We ran ωB97X-D3(BJ) on gaseous PCl2Br⁺ (doublet, cation of: bromodichlorophosphine) and found that its zero-point energy is 0.144 eV.
When the gas-phase dissociative ionization e⁻ + Ge(SH)3 → Ge(SH)2 + SH⁺ + 2 e⁻ is calculated with PBE0-D3(BJ)//ωB97X-D3(BJ) (remark: not checked against measurements), the thermochemical threshold energy at 0 K is 11.80 eV.
We ran a collision-limit estimate on ωB97M-V//PBE0-D3(BJ) on the gas-phase reaction AuMe3(SMe2) → AuMe3 + Me2S (remark: not checked against measurements) and found that its log10 of an upper bound on the high-pressure rate constant in s⁻¹ (200 °C) is 5.8, its log10 of an upper bound on the high-pressure rate constant in s⁻¹ (300 °C) is 8.0 and its log10 of an upper bound on the high-pressure rate constant in s⁻¹ (400 °C) is 9.5.
We ran HSE06 on r²SCAN geometries on a Ga atom (bonded to 5 O; 3.54 Å from the defect) at an O vacancy holding one H (charge +1; as H on metal; the missing O was bonded to 1 Ga and 3 Zn; nearest metals Ga at 1.7 Å, Zn at 1.9 Å, Zn at 2.5 Å, Zn at 2.6 Å and Zn at 3.2 Å) in amorphous indium gallium zinc oxide with an atomic ratio of In:Ga:Zn = 1:1:4 (remark: such values missed their lab check; a learned potential made the glass; includes a lasting rearrangement of the glass) and found that its quadrupole coupling C_Q of ⁷¹Ga is 24.1 MHz.
We ran r²SCAN+rVV10 on rescaled rev-vdW-DF2 geometries on substitutional Pt at the Ru site 2.1 Å below the Al/Ru-terminated RuAl(110) surface (remark: the same calculation in rev-vdW-DF2 missed its lab check on pure metals; the slab may have a lower magnetic state) and found that its substitution energy (Pt taken from solid Pt, Ru returned to solid Ru) is -1.35 eV and its segregation energy (from the like site 4.2 Å deep, negative if this site is favored) is 0.12 eV.
When C_S defect in a free-standing 2H-MoS2 monolayer is calculated with r²SCAN+rVV10 (remark: a lower bound, as the guest's own compounds aren't counted; not checked against measurements), the formation energy when neutral (Mo-rich, with C from graphite) is 2.49 eV and the formation energy when neutral (S-rich, with C from graphite) is 3.88 eV.
When an O vacancy near the interface of amorphous Al2O3 on amorphous InGaZnO4 (1.5 Å into the amorphous InGaZnO4 from interface 1) is calculated with TASK (remark: one site in one model; a metastable level in HSE06; the glass itself may hold the carrier; a nearby site is lower; a lower state of another sort isn't counted; the carrier is trapped on other atoms nearby; a lower structure may be missing; the same calculation in HSE06 missed its lab check), the transition level above valence band of amorphous InGaZnO4 (+2/+1) is 1.92 eV.
We ran r²SCAN+rVV10 on the H adatom on freestanding 1L β-arsenene (remark: not checked against measurements) and found that its binding energy of the free neutral atom to the sheet (positive if bound) is 1.26 eV.
We ran harmonic transition-state theory on optB88-vdW//rev-vdW-DF2 on CH3NHC* → CH2NHC* + H* on the Si-terminated CoSi2(111) surface (remark: the same calculation in rev-vdW-DF2 missed its lab check on barriers) and found that its log10 of the forward rate constant in s⁻¹ (200 °C) is -4.4, its log10 of the forward rate constant in s⁻¹ (300 °C) is -1.6, its log10 of the forward rate constant in s⁻¹ (400 °C) is 0.5 and its log10 of the backward rate constant in s⁻¹ (300 °C, per site at unit coverages) is -0.1.
When the aqueous oxidation of the Si-Si bond of SiH2(OH)-SiH2F (a cluster model of silicon) by HO2⁻ (3 further explicit waters, etchant at 1 mol/L, multistep oxidation) is calculated with ωB97M-V/SMD//B3LYP-D4 (remark: this method missed its lab check), the Gibbs energy barrier at 25 °C (largest rise from the reactants or any minimum reached first) is 27.8 kJ/mol and the log10 of the Eyring rate per bond in s⁻¹ (25 °C, 1 mol/L of etchant) is 7.9.
When Si dangling bond back-bonded to two N and one O near the Si2N2O/Si(001) interface (3.4 Å into the amorphous Si2N2O from interface 2, total charge 0, reaction: Si-H + HF → Si-F + H2) is calculated with r2SCAN (remark: one path at one site in one model; the reactants have a lower arrangement; not checked against measurements), the forward barrier is 1.41 eV and the reaction energy (final less initial state) is -0.80 eV.
We ran rev-vdW-DF2 on the Mg_Al defect 2.2 Å beneath the Al/Rh-terminated (110) surface of RhAl (remark: this method missed its lab check on pure metals) and found that its substitution energy (Mg taken from solid Mg, Al returned to solid Al) is 0.99 eV and its segregation energy (from the like site 4.3 Å deep, negative if this site is favored) is 0.21 eV.
We ran transition-state theory on r²SCAN+rVV10 on the reaction OctSH → C8H17S* + H* (by S-H scission; OctSH = 1-octanethiol) on clean Cu(111) (1.48 nm² slab cell, gas phase at 10 Pa) (remark: this method missed its lab check on sticking probabilities; assumes that the H is carried off) and found that its log10 of the net rate per site in s⁻¹, ignoring competing reactions (150 °C) is 4.3, its log10 of the net rate per site in s⁻¹, ignoring competing reactions (250 °C) is 4.3, its log10 of the net rate per site in s⁻¹, ignoring competing reactions (350 °C) is 4.2 and its log10 of the net rate per site in s⁻¹, ignoring competing reactions (450 °C) is 4.2.
We ran rev-vdW-DF2 with spin-orbit coupling on a bilayer of H-MoSTe (S-Mo-Te from the bottom) on WSe2 in AbA CaC stacking (sites lettered from the bottom, anions in capitals, strained to a common lattice) (remark: not checked against measurements) and found that its theoretical band gap is 0.2 eV.
We ran rev-vdW-DF2 on Mg in place of one Si atom in the top plane of the Si-terminated NiSi2(111) surface (remark: this method missed its lab check on pure metals) and found that its substitution energy (Mg taken from solid Mg, Si returned to solid Si) is -0.50 eV and its segregation energy (from the like site 4.6 Å deep, negative if this site is favored) is -0.12 eV.
We ran TASK on r²SCAN geometries on bromine-doped SnO2 (space group P42/mnm) with 2.08% of the oxygen substituted (1.1×10²¹ dopant atoms/cm³) (periodic array of neutral dopants, at the undoped r2SCAN lattice, site symmetry m, no spin-orbit coupling) (remark: the same calculation in HSE06 missed its lab check; another form is close in energy, and other methods may prefer it) and found that its optical effective mass along c (undoped host with as many electrons in rigid bands) is 0.366 m_e and its optical effective mass perpendicular to c (undoped host with as many electrons in rigid bands) is 0.442 m_e.
When the reaction [C6H6N]* + MoCl5 → Cl* + [C6H6N]MoCl4 at a full inhibitor layer of aniline (bound by aniline + OH* → C6H6N* + H2O; 4.5 per nm²) on amorphous Al2O3 with 7.2 OH/nm² (1.11 nm² supercell) is calculated with rev-vdW-DF2//r²SCAN+rVV10 (remark: not checked against measurements; a higher saddle may lie on the way; from a constrained structure, not a true saddle; one patch of a glass that a learned potential made; the constraint may raise the top; the slab has a lower form), the transition-state energy (relative to the separated reactants) is 2.18 eV and the activation barrier (from the adsorbed state) is 2.74 eV.
When germanium-doped ZrO2 in the polar Pca2_1 phase, Ge on 6.25% of cation sites (fully relaxed, one Zr30Ge2O64 special quasirandom structure (SQS), single-domain, x_1 along the long axis and x_3 along P, with P referenced to fluorite) is calculated with r²SCAN+rVV10 (remark: not checked against measurements), the elastic constant C44 is 78 GPa, the elastic constant C55 is 63 GPa and the elastic constant C66 is 101 GPa.
When the reaction Ti(CH3)Cl3* + H* → TiCl3* + CH4* on Si-terminated C49-TiSi2(021) (axes a < c < b) is calculated with harmonic transition-state theory on optB88-vdW//rev-vdW-DF2 (remark: the same calculation in rev-vdW-DF2 missed its lab check on barriers; a lower minimum lies just before the saddle; DFT didn't follow the whole path), the log10 of the forward rate constant in s⁻¹ (200 °C, per site at unit coverages) is 6.9, the log10 of the forward rate constant in s⁻¹ (300 °C, per site at unit coverages) is 7.7 and the log10 of the forward rate constant in s⁻¹ (400 °C, per site at unit coverages) is 8.2.
We ran r²SCAN+rVV10 on the reaction O-H* + Hf(NMe2)4 → O-Hf(NMe2)3* + HNMe2 (first ligand exchange) on TiN(111), with a full layer of O in the places of the next N, and H on one O in three (0.93 nm² surface cell) (remark: this method missed its lab check on barriers; no saddle was found) and found that its activation barrier (from the start of the path) is 0.00 eV.
We ran rev-vdW-DF2 on the Sn vacancy (V_Sn) in a free-standing puckered SnS monolayer (remark: such values missed their lab check) and found that its transition level above valence band (0/-2) is 0.61 eV, its transition level below conduction band (0/-2) is 0.90 eV and its transition level relative to the vacuum level (0/-2) is -4.18 eV.
We ran r²SCAN-D4//ωB97X-D3(BJ) on the pre-reactive complex of the abstraction WO2Cl2 + H → WO2Cl + HCl in the gas phase (doublet state) (remark: not checked against measurements; strong spin-orbit coupling is left out) and found that its enthalpy at 298 K relative to the separated reactants is -3.0 kJ/mol.
We ran transition-state theory with Eckart tunneling on ωB97M-V//ωB97X-D3(BJ) on the gas-phase reaction WCl5 + SiH(OSiH3)3 → W(Si(OSiH3)3)Cl4 + HCl (second reactant: a molecular model of a hydride; surface modeled: silica) (remark: not checked against measurements; another of the model's groups binds in the highest saddle, which may lie too low; strong spin-orbit coupling is left out) and found that its log10 of the rate constant in cm³ molecule⁻¹ s⁻¹ (100 °C, high-pressure limit) is -29.2, its log10 of the rate constant in cm³ molecule⁻¹ s⁻¹ (200 °C, high-pressure limit) is -26.3, its log10 of the rate constant in cm³ molecule⁻¹ s⁻¹ (300 °C, high-pressure limit) is -24.3 and its log10 of the rate constant in cm³ molecule⁻¹ s⁻¹ (400 °C, high-pressure limit) is -22.9.
When the aqueous equilibrium [FeCl2(H2O)4]⁺ ⇌ [FeCl2(OH)(H2O)2] + H2O + H⁺ is calculated with ωB97M-V/C-PCM//B3LYP-D4 with no outer waters and a literature proton hydration energy (remark: the same calculation in ωB97M-V/SMD missed its lab check), the pKa at 25 °C is -3.9.